Calculated properties

formula, system, functional, remark, "adsorption energy, defined as E(adsorbate/surface) − E(surface) − E(free adsorbate) [eV]"
"BH3 adsorbed on fluorinated α-Al2O3(0001), with 15.3 bridging F per nm²", "coverage 0.73 per nm², intact", r2SCAN+rVV10, "not checked against measurements; counts from the monomer, though the vapour can be largely dimers", -0.21
HF adsorbed on α-cristobalite SiO2(101) with 4.9 Si-H per nm², "coverage 0.61 per nm², intact", CCSD(T)-corrected RPA+rSE//r2SCAN+rVV10, not checked against measurements, -0.26
"SiI₄ on H-terminated Si(111), all top-layer Si dangling bonds capped by H", "undissociated, 0.87 molecules/nm²", HSE06-D3//r2SCAN+rVV10, not checked against measurements, -0.72